monoclinic GeCl3F3Si (C2/m, #12) (at a pressure of 3 GPa) was studied in r2SCAN+D3(BJ), where its mean electron effective mass equals 0.75 electron masses.